{"compound": "a-SiO2 (4.1 OH/nm²)", "system": "reaction Mo(MeCp)(CO)2(NO) → Mo(MeCp)(CO)(NO)* + CO (Mo(MeCp)(CO)2(NO) = dicarbonyl(methylcyclopentadienyl)(nitrosyl)molybdenum) at a full inhibitor layer of acetic acid (bound by AcOH + OH* → C2H3O2* + H2O; 3.4 per nm²), simulation cell cross-section 1.45 nm²", "method": "optB88-vdW//r2SCAN+rVV10", "remark": "not checked against measurements; an unconfirmed saddle; one patch of a glass that a learned potential made; the slab has a lower form", "TS energy relative to separated reactants [eV]": 1.00, "barrier height measured from the adsorbed state [eV]": 1.96, "change in transition-state energy due to the inhibitor (inhibited − uninhibited, most favorable site on each) [eV]": 0.32}
{"compound": "clean Cu(111) surface", "system": "reaction CoCp(CO)2 → Co(C5H5)(CO)* + CO* (CoCp(CO)2 = dicarbonyl(cyclopentadienyl)cobalt) at a full inhibitor layer of acetic acid (bound by AcOH → C2H3O2* + ½ H2; 6.7 per nm²), less one molecule per cell,, at a gas pressure of 10 Pa, in a 1.48 nm² simulation cell", "method": "transition-state theory on rev-vdW-DF2//r2SCAN+rVV10", "remark": "not checked against measurements; the inhibitors move aside, over an unknown barrier; with estimated vibrations", "decadic logarithm of the rate coefficient in s⁻¹ for reaction out of the adsorbed state at 250 °C": -6.2}
{"compound": "ruthenium (0001) surface with an ordered (2×2) oxygen adlayer in hcp hollows at 1/4 monolayer coverage", "system": "reaction Hf(NMe2)4 → C8H23HfN4* + H* (by C-H scission, on the surface's metal atoms; Hf(NMe2)4 = tetrakis(dimethylamido)hafnium) at a full inhibitor layer of (dimethylamino)trimethylsilane (bound by SiMe3(NMe2) → SiC3H9* + C2H6N*; 1.1 per nm²), at a gas pressure of 10 Pa, in a 1.76 nm² simulation cell", "method": "transition-state theory on optB88-vdW//r2SCAN+rVV10", "remark": "not checked against measurements; assumes that the H is carried off; the inhibitors move aside, over an unknown barrier; with estimated vibrations", "log10 of the net rate per site in s⁻¹ at 150 °C, for this reaction in the absence of competing ones": -4.4, "log10 of the net rate per site in s⁻¹ at 250 °C, for this reaction in the absence of competing ones": -4.7, "log10 of the net rate per site in s⁻¹ at 350 °C, for this reaction in the absence of competing ones": -4.8}
{"compound": "clean TiN(100)", "system": "tricarbonyl(trimethylenemethane)ruthenium adsorbed on a full inhibitor layer of trimethoxy(phenyl)silane (bound by SiPh(OMe)3 → SiC8H11O2* + CH3O*; 1.1 per nm²), simulation cell cross-section 1.78 nm²", "method": "transition-state theory on optB88-vdW//r2SCAN+rVV10", "remark": "not checked against measurements; the adsorbed precursor has a lower state, perhaps behind a barrier; with estimated vibrations", "Arrhenius activation energy of molecular desorption at 250 °C [eV]": 0.95, "log10 of the molecular desorption rate constant in s⁻¹ at 150 °C": 8.3, "log10 of the molecular desorption rate constant in s⁻¹ at 250 °C": 10.5, "log10 of the molecular desorption rate constant in s⁻¹ at 350 °C": 11.9}
{"compound": "a-HfO2 (6.7 OH/nm²)", "system": "reaction [C3H4F3S]* + HfCl4 → Cl* + [C3H4F3S]HfCl3 at a full inhibitor layer of CF3C2H4SH (bound by CF3C2H4SH + OH* → C3H4SF3* + H2O; 3.3 per nm²), less one molecule per cell,, simulation cell cross-section 1.19 nm²", "method": "rev-vdW-DF2//r2SCAN+rVV10", "remark": "not checked against measurements; in the adsorbed product the ligand only bridges to the surface; one patch of a glass that a learned potential made", "energy of the adsorbed products relative to the separated reactants [eV]": -0.40}
{"compound": "a-Al2O3 (7.2 OH/nm²)", "system": "bis(acetylacetonato)dioxomolybdenum adsorbed on a full inhibitor layer of bis(dimethylamino)dimethylsilane (bound by SiMe2(NMe2)2 + H* → SiC4H12N* + C2H7N; 1.8 per nm²), less one molecule per cell,, simulation cell cross-section 1.11 nm²", "method": "ωB97M-V//r2SCAN+rVV10", "remark": "not checked against measurements; crowded by its periodic images; one patch of a glass that a learned potential made; the slab has a lower form", "molecular adsorption energy, E(surface + molecule) − E(surface) − E(molecule) [eV]": -2.07}
{"compound": "bare W(110)", "system": "reaction [C4H9S]* + HfCp(NMe2)3 → NMe2* + [C4H9S]Hf(C5H5)(NMe2)2 (HfCp(NMe2)3 = (cyclopentadienyl)tris(dimethylamido)hafnium) at a full inhibitor layer of butanethiol (bound by BuSH → C4H9S* + ½ H2; 6.1 per nm²), less one molecule per cell,, 1.48 nm² cell, gas at 10 Pa", "method": "transition-state theory on r2SCAN+rVV10", "remark": "not checked against measurements; from a constrained structure, not a true saddle; the reference layer relaxed to a lower form; with estimated vibrations", "log10 A (s⁻¹), reaction from the adsorbed state, 250 °C": 8.2, "decadic logarithm of the rate coefficient in s⁻¹ for reaction out of the adsorbed state at 250 °C": -63.0}
{"compound": "model native oxide of Mo: a-MoO3, 4.1 OH nm⁻²", "system": "reaction Hf(NMe2)4 → Hf(NMe2)3* + NMe2* (Hf(NMe2)4 = tetrakis(dimethylamido)hafnium) at a full inhibitor layer of pyridine (bound by pyridine → C5H4N* + H*; 2.0 per nm²), at a gas pressure of 10 Pa, in a 1.46 nm² simulation cell", "method": "transition-state theory on rev-vdW-DF2//r2SCAN+rVV10", "remark": "not checked against measurements; a structure isn't fully relaxed; a surface atom is drawn up, over an unknown barrier; from a constrained structure, not a true saddle; its electronic state is in doubt; one patch of a glass that a learned potential made; the product can fall back, so it assumes a further step that takes 1 s; with estimated vibrations", "log10 of the net rate per site in s⁻¹ at 150 °C, for this reaction in the absence of competing ones": 0.9, "log10 of the net rate per site in s⁻¹ at 250 °C, for this reaction in the absence of competing ones": -2.4, "log10 of the net rate per site in s⁻¹ at 350 °C, for this reaction in the absence of competing ones": -4.5}
{"compound": "amorphous Si3N4 film surface with NH2 and NH site densities of 4.3 and 4.3 nm⁻², respectively", "system": "reaction [C8H17O3P]H* + Hf(NMe2)4 → [C8H17O3P]Hf(NMe2)3* + HNMe2 (Hf(NMe2)4 = tetrakis(dimethylamido)hafnium) at a full inhibitor layer of octylphosphonic acid (bound by OctPO3H2 + NH2* → PC8H18O3* + NH3; 4.3 per nm²), at a gas pressure of 10 Pa, in a 1.16 nm² simulation cell", "method": "transition-state theory on rev-vdW-DF2//r2SCAN+rVV10", "remark": "not checked against measurements; from a constrained structure, not a true saddle; its edge-sharing tetrahedra may be unusually reactive; one patch of a glass that a learned potential made; the final products' energy is unknown; the slab has a lower form; with estimated vibrations", "log10 of the net rate per site in s⁻¹ at 150 °C, for this reaction in the absence of competing ones": -54.9, "log10 of the net rate per site in s⁻¹ at 250 °C, for this reaction in the absence of competing ones": -45.7, "log10 of the net rate per site in s⁻¹ at 350 °C, for this reaction in the absence of competing ones": -39.4}
{"compound": "clean Mo(110) surface", "system": "reaction [C8H18O3P]* + MoO2Cl2 → Cl* + [C8H18O3P]MoO2Cl* at a full inhibitor layer of octylphosphonic acid (bound by OctPO3H2 → PC8H18O3* + ½ H2; 5.9 per nm²), simulation cell cross-section 1.54 nm²", "method": "rev-vdW-DF2//r2SCAN+rVV10", "remark": "not checked against measurements; a structure isn't fully relaxed; from a constrained structure, not a true saddle; its electronic state is in doubt", "TS energy relative to separated reactants [eV]": 4.34, "barrier height measured from the adsorbed state [eV]": 4.86}
{"compound": "clean Co(0001) surface", "system": "reaction [C4H7O]* + Ru(tmm)(CO)3 → [C4H7O]Ru(tmm)(CO)2* + CO (Ru(tmm)(CO)3 = tricarbonyl(trimethylenemethane)ruthenium) at a full inhibitor layer of butanal (bound by butanal → C4H7O* + ½ H2; 6.1 per nm²), less one molecule per cell,, at a gas pressure of 10 Pa, in a 1.47 nm² simulation cell", "method": "transition-state theory on rev-vdW-DF2//r2SCAN+rVV10", "remark": "not checked against measurements; a structure isn't fully relaxed; from a constrained structure, not a true saddle; the reference layer relaxed to a lower form; with estimated vibrations", "decadic logarithm of the rate coefficient in s⁻¹ for reaction out of the adsorbed state at 250 °C": -27.0}